{"formula": "Pt(111) with a terrace F coverage of 8.4 nm⁻²", "case": "etch step *PtF3 + *F → PtF4(g) (the Pt is an adatom, and takes F from the terrace), 1.07 nm² cell", "xc": "RPBE//r2SCAN+rVV10", "remark": "not checked against measurements; a higher saddle may lie on the way; the open-shell product is less sure", "maximum energy climb along the path through desorption, from any state to a later one [eV]": 0.50}
{"formula": "(2×1) phase of Cl-covered Si(001)", "case": "reaction GeH4(g) + Cl* → GeH3* + HCl(g) (exchange with a surface group; the two bonds swap partners) at a surface Ge atom next to Si, 2.36 nm² cell", "xc": "ωB97M-V//r2SCAN+rVV10", "remark": "not checked against measurements; includes a rearrangement after desorption", "overall barrier height, largest energy difference between any state and a later, higher one, counting desorption [eV]": 1.60}